According to PBEsol ΔSCF on r2SCAN+rVV10 geometries, a surface Ru atom (bonded to 9 Ru, and to Cl and Mo of the adsorbate; 0.1 Å above the adsorbate-free surface's top heavy atom) beside reacted MoOCl4 (split into ClMoO (on Ru) and 3 × Cl (on Ru)) on clean Ru(0001) (θ = 0.99 nm⁻²) (remark: its lab check passed, but had no case like this; other products may be lower) has a Ru 3d5/2 binding energy (referenced to the Fermi level, calibrated to one measured line) of 279.92 eV and a Ru 3d5/2 core-level shift with respect to the substrate line of -0.07 eV.